Simulation summary

SSeZn₂ (space group R3m, no. 160) (for T = 600 K) was studied in DFT (r2SCAN), where its lattice thermal conductivity κ_L in the a direction equals 7.8 W/m·K, its κ_lat (b axis) equals 7.8 W/m·K and its lattice thermal conductivity along [001] equals 7.5 W/m·K.